| Formula | Space group | Functional | Result |
|---|---|---|---|
| AgS | P3̄m1 | r2SCAN+D4 | density ρ 5.68 g/cm³; density of states at the Fermi energy 0.266 per eV per atom |
| AlMoO₃ | R32 | r2SCAN+U | density ρ 5.49 g/cm³ |